| formula | space group | case | functional | remark | result |
|---|---|---|---|---|---|
| CsAgHfF6 | P312 | - | PET-OMat-S (machine-learned potential) | - | mean atomic volume 22.8 A^3/atom |
| Cd4BeTe5 | R3m | -1% uniaxial strain parallel to [0001] | r2SCAN | - | a 4.522 Å; unit cell dimension c 55.25 Å; mass per unit volume 5.585 g/cm3; average nearest-neighbor distance 2.716 Å; shortest center-to-vertex distance in the Te coordination polyhedron 2.417 Å; first-shell Te bond distance (max.) 2.818 Å |
| MgCd2HgTe4 | P-42m | at 1 GPa | HISS | without LO-TO splitting | highest Γ-point phonon frequency 259 cm-1 |
| Al2SiS | I-42d | - | MS2 | - | calculated minimum direct band gap 1.888 eV |